Computed values

Cu2GaBSe4 (I-4)
functional: SevenNet-l3i5+D3(BJ) (machine-learned potential)
remark: without LO-TO splitting
top zone-centre optical mode: 548 cm^-1

Nb<sub>3</sub>TaMo<sub>4</sub> (P4/mmm)
functional: PET-MAD-S 1.6 (machine-learned potential)
remark: without LO-TO splitting
top zone-centre optical mode: 228 cm^-1

Sr2ScAgF8 (I4/mmm)
functional: r²SCAN+D3(BJ)-ATM
electron effective mass m*: 0.75 m_0

Ba<sub>2</sub>TaMnO<sub>6</sub> (Fm-3m)
functional: PET-OMat-S (machine-learned potential)
remark: not the ground state; without LO-TO splitting
top zone-centre optical mode: 769 cm^-1